Calculated properties

With DFT (PBE), we obtain for tetragonal Ir$_{4}$MgRh$_{4}$Ta$_{2}$ (P4/mmm) a calculated electronic band gap of 0.0 eV.